Task: estimate the rev-vdW-DF2 result for adsorbed CH2CHCHCH on N/Ti-terminated TiN(100).
Answer: d(C_ads–Ti_surf), shortest 2.18 Å, longest intra-adsorbate C-H bond length 1.10 Å and largest C-C bond length inside the adsorbate 1.46 Å